First-principles data

Calculations on CaPd2Zn2 (I4/mmm) with PET-OMat-S (machine-learned potential) yield an elastic constant C44 of 20.43 GPa, a Poisson's ratio (Hill average) of 0.397, a longitudinal speed of sound in a polycrystal of 3.809 km/s, a transverse speed of sound in a polycrystal of 1.574 km/s and an elastic Debye temperature of 197.9 K.
With MACE-MPA-0 (machine-learned potential), we obtain for rhombohedral CuGaSn2O6 (R3) an elastic constant C44 of 37.72 GPa, a Poisson's ratio (Hill average) of 0.348, a longitudinal speed of sound in a polycrystal of 5.747 km/s, a transverse speed of sound in a polycrystal of 2.774 km/s and an elastic Debye temperature of 408.3 K.
With PET-OMat-S (machine-learned potential), we obtain for tetragonal V8Au (I4/mmm) an elastic constant C44 of 52.31 GPa, a Poisson's ratio (Hill average) of 0.368, a longitudinal speed of sound in a polycrystal of 5.569 km/s, a transverse speed of sound in a polycrystal of 2.544 km/s and an elastic Debye temperature of 354.8 K.
Calculations on tetragonal Ti4PtLi (P4/mmm) with PET-OMat-S (machine-learned potential) yield an elastic constant C44 of 49.28 GPa, a Poisson's ratio (Hill average) of 0.301, a longitudinal speed of sound in a polycrystal of 4.007 km/s, a transverse speed of sound in a polycrystal of 2.138 km/s and an elastic Debye temperature of 276.9 K.
Calculations on hexagonal KGaGe (P63/mmc) with SevenNet-0+D3(BJ) (machine-learned potential) yield an elastic constant C44 of 6.92 GPa, a Poisson's ratio (Hill average) of 0.316, a longitudinal speed of sound in a polycrystal of 3.437 km/s, a transverse speed of sound in a polycrystal of 1.783 km/s and an elastic Debye temperature of 196.2 K.
With PET-MAD-S 1.6 (machine-learned potential), we obtain for trigonal Cd6SSe4Te (P3m1) an elastic constant C44 of 12.97 GPa, a Poisson's ratio (Hill average) of 0.354, a longitudinal speed of sound in a polycrystal of 3.531 km/s, a transverse speed of sound in a polycrystal of 1.680 km/s and an elastic Debye temperature of 182.7 K.
With MACE-MPA-0 (machine-learned potential), we obtain for trigonal Ti6Ga2O (P-3m1) (remark: doubtful: the cell is unstable against strain in DFT) an elastic constant C44 of 74.96 GPa, a Poisson's ratio (Hill average) of 0.303, a longitudinal speed of sound in a polycrystal of 6.561 km/s, a transverse speed of sound in a polycrystal of 3.488 km/s and an elastic Debye temperature of 470.9 K.
Calculations on tetragonal CaZrSb (P4/nmm) with PET-OMAD-S (machine-learned potential) yield an elastic constant C44 of 29.57 GPa, a Poisson's ratio (Hill average) of 0.289, a longitudinal speed of sound in a polycrystal of 4.180 km/s, a transverse speed of sound in a polycrystal of 2.278 km/s and an elastic Debye temperature of 256.3 K.
Calculations on tetragonal GaAl2BN4 (I-4) with PET-OMat-S (machine-learned potential) yield an elastic constant C44 of 192.2 GPa, a Poisson's ratio (Hill average) of 0.224, a Vickers hardness (empirical estimate) of 22.04 GPa, a longitudinal speed of sound in a polycrystal of 9.973 km/s, a transverse speed of sound in a polycrystal of 5.947 km/s and an elastic Debye temperature of 922.7 K.
Calculations on tetragonal LaAuZnAl2 (I-4m2) with PET-MAD-S 1.6 (machine-learned potential) yield an elastic constant C44 of 45.04 GPa, a Poisson's ratio (Hill average) of 0.309, a longitudinal speed of sound in a polycrystal of 4.293 km/s, a transverse speed of sound in a polycrystal of 2.256 km/s and an elastic Debye temperature of 275.5 K.
Calculations on hexagonal LiZrNO (P-6m2) with PET-MAD-S 1.6 (machine-learned potential) yield an elastic constant C44 of 95.57 GPa and a Poisson's ratio (Hill average) of 0.314.
Calculations on tetragonal Sr2CaInO (P4/mmm) with HSE06 yield an elastic constant C44 of 45.37 GPa, a Poisson's ratio (Hill average) of 0.200, a longitudinal speed of sound in a polycrystal of 4.481 km/s, a transverse speed of sound in a polycrystal of 2.746 km/s and an elastic Debye temperature of 301.8 K.
With EAM (force field), we obtain for trigonal Ti2PtAl3 (P3m1) (remark: doubtful: it relaxed to a cell whose proportions differ from the given one's by over 8%) an elastic constant C44 of 25.84 GPa, a Poisson's ratio (Hill average) of 0.348, a longitudinal speed of sound in a polycrystal of 4.767 km/s, a transverse speed of sound in a polycrystal of 2.300 km/s and an elastic Debye temperature of 302.5 K.
With PET-OMat-S (machine-learned potential), we obtain for tetragonal ZrGaAl2 (I4/mmm) an elastic constant C44 of 81.18 GPa, a Poisson's ratio (Hill average) of 0.216, a longitudinal speed of sound in a polycrystal of 6.339 km/s, a transverse speed of sound in a polycrystal of 3.815 km/s and an elastic Debye temperature of 481.7 K.
With MACE-MPA-0 (machine-learned potential), we obtain for tetragonal NiAgCu2 (P4mm) an elastic constant C44 of 71.11 GPa, a Poisson's ratio (Hill average) of 0.338, a longitudinal speed of sound in a polycrystal of 4.493 km/s, a transverse speed of sound in a polycrystal of 2.224 km/s and an elastic Debye temperature of 314.0 K.
Calculations on rhombohedral Cu5S2SeTe2 (R3m) with PET-OMat-S (machine-learned potential) yield an elastic constant C44 of 11.25 GPa, a Poisson's ratio (Hill average) of 0.425, a longitudinal speed of sound in a polycrystal of 3.811 km/s, a transverse speed of sound in a polycrystal of 1.376 km/s and an elastic Debye temperature of 168.8 K.